At the DFT-PBEsol level, AuInSb in F-43m, cubic shows an enthalpy of formation of -0.08 eV atom⁻¹. According to rev-vdW-DF2, Ni substituting for Pt (next to 2 Cu and 10 Pt) in Pt8Cu in I4/mmm (12.5% Ni) has a density of states within about 0.4 eV of the Fermi energy of 1.416 states/eV per atom, a DOS spin polarization near E_F of -4.37 % and a highest spin magnetic moment among all atomic sites of 0.222 μB. According to DFT-r2SCAN, a Cu4Ni(101) slab in I4/mmm, tetragonal (7.4-Å-thick slab) has a density of states within about 0.2 eV of the Fermi energy of 0.617 states/eV per atom. According to DFT-r2SCAN, AgScSrTe3 in Cmcm, orthorhombic has an enthalpy of formation of -1.28 eV atom⁻¹. At the HSE06+D3 level, an isolated sheet of Ga3InSSe3 in Pm, monoclinic (2-layer-thick film) (remark: doubtful) shows an electron affinity (EA) of 3.85 eV. According to SevenNet-l3i5 (machine-learned potential), CdTe5Zn4 in Cm, monoclinic has an average volume per atom of 30.8 Å³/atom. According to r2SCAN-L, a SSc6Se5(010) slab in C2/m, monoclinic (11.4-Å-thick slab) has a workfunction of 2.99 eV. According to DFT-r2SCAN, a Hf8Sn(100) slab in I4/mmm, tetragonal (18.9-Å-thick slab) (remark: doubtful: it includes the strain energy of another functional's geometry) has a surface formation energy of 2.17 J/m^2.